DFT results

In3Pt2PdTi3 [#174]
functional: r2SCAN
polycrystalline P-wave velocity: 4.562 km/s
transverse acoustic velocity vT in polycrystalline form: 2.308 km/s
θD from elastic constants: 296.2 K

CoPtPdNi [I-4m2]
functional: PBEsol
polycrystalline P-wave velocity: 5.244 km/s
transverse acoustic velocity vT in polycrystalline form: 2.791 km/s
θD from elastic constants: 397.3 K

Ag6Ti2ZrHf3 [#35]
functional: PBEsol
polycrystalline P-wave velocity: 4.444 km/s
transverse acoustic velocity vT in polycrystalline form: 2.343 km/s
θD from elastic constants: 296.8 K

Cu3Au-type Pt3Zn
functional: PET-OMat-S (machine-learned potential)
polycrystalline P-wave velocity: 3.895 km/s
transverse acoustic velocity vT in polycrystalline form: 1.805 km/s
θD from elastic constants: 244.6 K

AlFe3Nb2 [#194]
functional: PBEsol
polycrystalline P-wave velocity: 6.672 km/s
transverse acoustic velocity vT in polycrystalline form: 3.682 km/s
θD from elastic constants: 516.4 K

GaAl4B5P8As2 [#8]
functional: MACE-MPA-0 (machine-learned potential)
polycrystalline P-wave velocity: 6.668 km/s
transverse acoustic velocity vT in polycrystalline form: 3.404 km/s
θD from elastic constants: 446.6 K

Ga2CdZnCu2S6 [#1]
functional: HSEsol
polycrystalline P-wave velocity: 5.244 km/s
transverse acoustic velocity vT in polycrystalline form: 2.700 km/s
θD from elastic constants: 334.8 K

Zn6Ni5Mn [#71]
functional: PBEsol
polycrystalline P-wave velocity: 5.298 km/s
transverse acoustic velocity vT in polycrystalline form: 2.696 km/s
θD from elastic constants: 395.8 K

PtV2Mn3C2 [#8]
functional: PBEsol
polycrystalline P-wave velocity: 6.852 km/s
transverse acoustic velocity vT in polycrystalline form: 3.807 km/s
θD from elastic constants: 581.2 K

CoAl2TeO8 [Cmmm]
functional: PBEsol
polycrystalline P-wave velocity: 8.434 km/s
transverse acoustic velocity vT in polycrystalline form: 4.825 km/s
θD from elastic constants: 754.0 K

Mo2ZrHf3Si4 [#38]
functional: PBEsol
polycrystalline P-wave velocity: 6.015 km/s
transverse acoustic velocity vT in polycrystalline form: 3.556 km/s
θD from elastic constants: 461.4 K

AlAuTi [#216]
functional: HSE06
polycrystalline P-wave velocity: 5.172 km/s
transverse acoustic velocity vT in polycrystalline form: 2.782 km/s
θD from elastic constants: 349.7 K